compound, symmetry, case, method, remark, result
Fe-Co-Pt compound Fe₄CoPt₃, C2/m, "Pd_Pt (next to 4 Co and 8 Fe), 1 of 12 replaced", r²SCAN+rVV10, "doubtful: the cells may differ in a second way, such as a distortion that only some of them made, so their differences needn't come from the stated change", average DOS within approximately ±0.4 eV of the Fermi level 0.588 states/eV per atom; spin polarisation of the electronic states near the Fermi level -57.84 %; M_tot per cell 61.24 μ_B; largest on-site spin moment 3.272 μ_B
La4As2SbBi, P2/m, "Lu substituting for La (next to 3 As, 2 Bi and 1 Sb), 1 in 16", r²SCAN, -, average DOS within approximately ±0.4 eV of the Fermi level 0.129 states/eV per atom
LaY3Te4, Cmmm, "neutral La vacancy, 32-atom cell", GGA-PBEsol, -, average DOS within approximately ±0.4 eV of the Fermi level 0.552 states/eV per atom
Y5Ni2Te, Fmmm, "I substituting for Te, 1 in 4", LDA, -, average DOS within approximately ±0.4 eV of the Fermi level 1.045 states/eV per atom
Y₃ZnN (yttrium zinc nitride), Pnma, "Ga_Zn, 1 of 8 replaced", GGA-PBEsol, "doubtful: the average over energy may be far from the value at the Fermi level itself, and can even change the other way", average DOS within approximately ±0.4 eV of the Fermi level 0.418 states/eV per atom
Ba-Sr compound BaSr₁₅, P4/mmm, -, r²SCAN, -, average DOS within approximately ±0.4 eV of the Fermi level 1.252 states/eV per atom
VCr₂AlB₄ (vanadium chromium aluminum boride), Pmmm, "neutral Oᵢ, 32-site supercell", r²SCAN+rVV10, -, average DOS within approximately ±0.4 eV of the Fermi level 0.332 states/eV per atom
Ba3CaIr2O9, P-3m1, "N substituting for O (next to 2 Ir), 11.1% N", r²SCAN+D3(BJ), -, average DOS within approximately ±0.4 eV of the Fermi level 0.209 states/eV per atom; spin polarisation of the electronic states near the Fermi level -32.65 %; M_tot per cell 0.998 μ_B; largest on-site spin moment 0.209 μ_B